First-principles data

Q: What does rev-vdW-DF2 give for ZnCl2 on Zn/Rh(111) at an Zn precoverage of 11.9 atoms/nm² (1.01 nm² of surface per periodic cell) (remark: this method missed its lab check on clean surfaces; the surface itself rearranges; an adsorbed state may be short-lived)?
A: The adsorption energy (negative if bound) is -2.89 eV.

Task: estimate the ωB97M-V//r2SCAN+rVV10 result for HfCp(NMe2)3 adsorbed on diamond(100)-(2×1), with one H on each dimer atom (coverage 0.99 per nm², intact) (remark: not checked against measurements).
Answer: adsorption energy (negative if bound) -0.96 eV

Task: estimate the r2SCAN+rVV10 result for SiCl4 adsorbed on fluorinated β-Ga2O3(010), with 2.9 terminal F and 8.7 bridging F per nm² (coverage 0.73 per nm², intact) (remark: not checked against measurements; the surface is metastable, as it has a lower form; at best metastable, as a reacted form is lower in r2SCAN+rVV10).
Answer: adsorption energy (negative if bound) -0.78 eV

Q: What does r2SCAN+rVV10 give for ZnEt2 adsorbed on amorphous Al2O3 with 7.2 F per nm² (molecular adsorption, coverage 0.45 nm⁻²) (remark: not checked against measurements; one small patch, and a learned potential made the glass; the surface is metastable, as it has a lower form; at best metastable, as a reacted form is lower in r2SCAN+rVV10; a bond of the surface opens)?
A: The adsorption energy (negative if bound) is -1.06 eV.

Task: estimate the rev-vdW-DF2//r2SCAN+rVV10 result for SF6 adsorbed on hydroxylated anatase TiO2(001), with 4.7 terminal OH per nm² (coverage 0.78 per nm², intact) (remark: not checked against measurements; the real surface's reconstruction is left out).
Answer: adsorption energy (negative if bound) -0.21 eV

Q: What does rev-vdW-DF2//r2SCAN+rVV10 give for SiCl4/α-cristobalite SiO2(101), single-silanol density 4.9 nm⁻² (molecular adsorption, coverage 0.61 nm⁻²) (remark: the same calculation in r2SCAN+rVV10 missed its lab check)?
A: The adsorption energy (negative if bound) is -0.35 eV.

Task: estimate the HSE06-D3//r2SCAN+rVV10 result for Hf(NMe2)4 adsorbed on bare InP(110) (molecular adsorption, coverage 0.68 nm⁻²) (remark: the same calculation in r2SCAN+rVV10 missed its lab check).
Answer: adsorption energy (negative if bound) -2.30 eV

Task: estimate the RPBE//rev-vdW-DF2 result for CH3Br adsorbed on Si-terminated t-MoSi2(112) (remark: the same calculation in rev-vdW-DF2 missed its lab check).
Answer: adsorption energy (negative if bound) 0.03 eV and formation energy (against CH4(g), HBr(g) and H2(g)) 0.87 eV

Task: estimate the rev-vdW-DF2 result for SiI4 on the Si-terminated C49-TiSi2(021) surface (a < c < b) (remark: this method missed its lab check; some starts fell apart, so it may be short-lived).
Answer: adsorption energy (negative if bound) -0.64 eV and formation energy (against HI(g), SiH4(g) and H2(g)) -3.31 eV

Task: estimate the RPBE-D3//r2SCAN+rVV10 result for NH3/AlN(10-10)-(OH,H) with one OH on every top Al and one H on every top N (molecular adsorption, coverage 1.08 nm⁻²) (remark: not checked against measurements; the surface is metastable, as it has a lower form).
Answer: adsorption energy (negative if bound) -0.44 eV

Q: What does rev-vdW-DF2//r2SCAN+rVV10 give for acetone adsorbed on fluorinated monoclinic HfO2(-111), with 18.3 F per nm² (molecular adsorption, coverage 0.76 nm⁻²) (remark: not checked against measurements; the surface is metastable, as it has a lower form; a bond of the surface opens)?
A: The adsorption energy (negative if bound) is -1.23 eV.

Q: What does HSE06-D3//r2SCAN+rVV10 give for SiH2I2 adsorbed on Si(111), with one CH3 on each top Si atom (coverage 0.87 per nm², intact) (remark: not checked against measurements)?
A: The adsorption energy (negative if bound) is -0.46 eV.

Task: estimate the vdW-DF2 result for C2H6/O-terminated TiN(111), the O filling every site of the would-be next N layer (molecular adsorption, coverage 1.08 nm⁻²) (remark: not checked against measurements; an idealized termination).
Answer: adsorption energy (negative if bound) -0.21 eV

Q: What does vdW-DF2 give for NF3 adsorbed on Ru(0001), with a full layer of H in fcc hollows (coverage 0.99 per nm², intact) (remark: not checked against measurements)?
A: The adsorption energy (negative if bound) is -0.17 eV.

Task: estimate the RPBE-D3//r2SCAN+rVV10 result for RuCp2 adsorbed on a free monolayer of h-BN (molecular adsorption, coverage 0.74 nm⁻²) (remark: not checked against measurements).
Answer: adsorption energy (negative if bound) -0.46 eV

Task: estimate the optB88-vdW//rev-vdW-DF2 result for I2 surface species on a TaSi2(10-12) slab with silicon termination (remark: the same calculation in rev-vdW-DF2 missed its lab check).
Answer: adsorption energy (negative if bound) -0.77 eV and formation energy (against HI(g) and H2(g)) -0.81 eV

Q: What does rev-vdW-DF2 give for benzene adsorbed on bare NiSi(010), in the setting Pnma, whose b is the shortest axis (molecular adsorption, coverage 0.89 nm⁻²) (remark: not checked against measurements; may include a relaxation of the slab itself; the thin slab distorts; the surface is metastable, as it has a lower form)?
A: The adsorption energy (negative if bound) is -1.19 eV.

Task: estimate the r2SCAN+rVV10//rev-vdW-DF2 result for H2 adsorbed on Mo(110) precovered with 1.1 PhEt per nm² (1.75 nm² cell, PhEt: ethylbenzene) (remark: the same calculation in rev-vdW-DF2 missed its lab check on clean surfaces; it may split as it lands).
Answer: adsorption energy (negative if bound) -0.47 eV

Task: estimate the RPA+rSE@PBEsol//r2SCAN+rVV10 result for AlMe2Cl adsorbed on β-Si3N4(0001) with 6.0 Si-H and 6.0 NH per nm² (coverage 0.67 per nm², intact) (remark: not checked against measurements; counts from the monomer, though the vapour can be largely dimers).
Answer: adsorption energy (negative if bound) -1.14 eV

Q: What does optB88-vdW//rev-vdW-DF2 give for cyclo-CH2CH2CH2CHCH_ads at the Ni(111) surface (remark: the same calculation in rev-vdW-DF2 missed its lab check)?
A: The adsorption energy (negative if bound) is -1.09 eV and the formation energy (against CH4(g) and H2(g)) is 3.71 eV.

Task: estimate the rev-vdW-DF2//r2SCAN+rVV10 result for SiMe4 adsorbed on hydroxylated hexagonal La2O3(0001), with 10.0 OH per nm² (molecular adsorption, coverage 0.83 nm⁻²) (remark: not checked against measurements; one of several forms of this termination; the surface is metastable, as it has a lower form).
Answer: adsorption energy (negative if bound) -0.41 eV

Q: What does rev-vdW-DF2 give for N2H4(ads) on Ir(211) (remark: this method missed its lab check)?
A: The adsorption energy (negative if bound) is -2.08 eV and the formation energy (against NH3(g) and H2(g)) is -0.18 eV.

Task: estimate the r2SCAN+rVV10 result for HBr adsorption on fluorinated rutile-phase SnO2(110) (4.7 F_t and 4.7 F_br per nm²) (molecular adsorption, coverage 0.78 nm⁻²) (remark: not checked against measurements; depends on the slab's thickness).
Answer: adsorption energy (negative if bound) -0.34 eV

Q: What does optB88-vdW//rev-vdW-DF2 give for SiCl4(ads) on W(110) (remark: the same calculation in rev-vdW-DF2 missed its lab check)?
A: The adsorption energy (negative if bound) is -0.61 eV and the formation energy (against HCl(g), SiH4(g) and H2(g)) is -3.87 eV.

Task: estimate the r2SCAN+rVV10//rev-vdW-DF2 result for Cl* on Co/Si-terminated CoSi2(110) (remark: the same calculation in rev-vdW-DF2 missed its lab check).
Answer: adsorption energy (negative if bound) -3.52 eV and formation energy (against HCl(g) and H2(g)) -1.25 eV

Q: What does optB88-vdW//rev-vdW-DF2 give for CH3CH2CH3 adsorbed on Co/Si-terminated CoSi(100) (remark: the same calculation in rev-vdW-DF2 missed its lab check)?
A: The adsorption energy (negative if bound) is -0.54 eV and the formation energy (against CH4(g) and H2(g)) is 0.79 eV.

Q: What does rev-vdW-DF2//r2SCAN+rVV10 give for SiCl4/GaN(10-10)-(NH2,H) with one NH2 on every top Ga and one H on every top N (molecular adsorption, coverage 1.01 nm⁻²) (remark: not checked against measurements; at best metastable, as a reacted form is lower in r2SCAN+rVV10)?
A: The adsorption energy (negative if bound) is -1.02 eV.

Task: estimate the rev-vdW-DF2//r2SCAN+rVV10 result for NMe3 adsorbed on bare monoclinic WO3(001) (coverage 0.92 per nm², intact).
Answer: adsorption energy (negative if bound) -0.90 eV

Q: What does RPA@PBEsol//r2SCAN+rVV10 give for AlMe2Cl adsorbed on a free monolayer of MoS2, with one top S in 16 missing (molecular adsorption, coverage 0.72 nm⁻²) (remark: not checked against measurements; counts from the monomer, though the vapour can be largely dimers)?
A: The adsorption energy (negative if bound) is -0.54 eV.

Q: What does optB88-vdW//rev-vdW-DF2 give for I adatom on Si-terminated IrSi(011) (b < a < c setting) (remark: the same calculation in rev-vdW-DF2 missed its lab check)?
A: The adsorption energy (negative if bound) is -2.56 eV and the formation energy (against HI(g) and H2(g)) is -1.48 eV.

Task: estimate the RPBE-D3//r2SCAN+rVV10 result for O2 adsorbed on a bare In0.5Ga0.5As(110) slab (molecular adsorption, coverage 0.69 nm⁻²) (remark: the same calculation in r2SCAN+rVV10 missed its lab check; the alloy is an ordered stand-in; a bond of the surface opens).
Answer: adsorption energy (negative if bound) -0.82 eV

Task: estimate the rev-vdW-DF2 result for C6H6(ads) on Co(0001) (remark: this method missed its lab check).
Answer: adsorption energy (negative if bound) -1.63 eV and formation energy (against CH4(g) and H2(g)) 4.73 eV